Calculated properties

Zr2TeBr2 (P63/mmc)
functional: r²SCAN+D4
net spin moment: 0.00 μB/atom